First-principles data

Task: estimate the HISS result for a (010) slab of Ca4AgCuN2 [Amm2] (5.3 Å film).
Answer: theoretical band gap 0.00 eV

Q: What does PBEsol give for a (11-20) slab of ScZrSnC [P-6m2] (5.0 Å film)?
A: The density of states within about 0.2 eV of the Fermi energy is 0.853 states/eV per atom.

Task: estimate the HISS+SOC result for a neutral native lanthanum interstitial in lanthanum titanium trioxide (LaTiO3) [P-1] (30-atom cell).
Answer: density of states within about 0.4 eV of the Fermi energy 0.141 states/eV per atom

Task: estimate the PBEsol result for cadmium incorporated on the gallium sublattice in Ba2InGaO5 [Ima2] (1 in 4).
Answer: substitution energy 4.07 eV